Simulation summary

[r²SCAN+rVV10//rev-vdW-DF2] dissociation of adsorbed CH3CH(CH3)OH to adsorbed CH3C(CH3)OH and H on Rh(111) with 1.9 preadsorbed acetylacetonate ligands per nm², 1.57 nm² cell, acac: acetylacetonate (remark: the same calculation in rev-vdW-DF2 missed its lab check on clean surfaces' barriers; the barrier may be too high, as the path starts above the reactants' lowest state; the slab's lower magnetic state isn't used): E_TS − E_IS, with the adsorbed reactant as initial state = 1.17 eV
[r²SCAN+rVV10//rev-vdW-DF2] HI(ads) → H(ads) + I(ads) over Mo(110) at 2.9 nm⁻² (CH3)3CN precoverage, slab cell with a surface area of 1.75 nm² (remark: the same calculation in rev-vdW-DF2 missed its lab check on clean surfaces' barriers; the saddle is mainly another motion than the bond's breaking): E_TS − E_IS, with the adsorbed reactant as initial state = 0.12 eV, E_a of the reverse step, with the products adsorbed apart as the reference = 2.99 eV